MoNi₂Al intermetallic (P4/mmm, #123) | r2SCAN | elastic constant C13 181.1 GPa | elastic constant C33 266.3 GPa | elastic constant C44 154.8 GPa | Poisson's ratio (Hill average) 0.301 | longitudinal speed of sound in a polycrystal 6.522 km/s | transverse speed of sound in a polycrystal 3.482 km/s
Au₂CdSiTe₄ (I4̄2m, #121) | PBEsol | volume 30.2 Å³/atom
MgScAg2 (Fm-3m) | HSEsol | computed band gap 0.00 eV
lithium scandium gallium telluride Li₂ScGaTe₄ (I4̄, #82) | PET-OMat-S (machine-learned potential) | bulk modulus 24 GPa
LiGaSSe (Cm) | optB88-vdW (remark: doubtful) | electron effective mass 0.17 m_e
pyrite-type SiN₂, biaxial ε∥ = -2.4%, (001) plane | PBEsol (remark: without LO-TO splitting) | highest zone-center phonon 1071 cm-1
magnesium zinc telluride MgZn₃Te₄ (Amm2, #38) | PBEsol | volume 30.8 Å³/atom
Nb₂MoRu intermetallic (P4/mmm, #123) | PBEsol | bulk modulus 249 GPa